DFT results

According to r²SCAN, InAuAg$_2$Ba (space group Imm2) has an average partial charge on barium by Bader partitioning of 1.32 e, an average partial charge on silver by Bader partitioning of -0.33 e, an average partial charge on gold by Bader partitioning of -0.94 e and an average partial charge on indium by Bader partitioning of 0.27 e.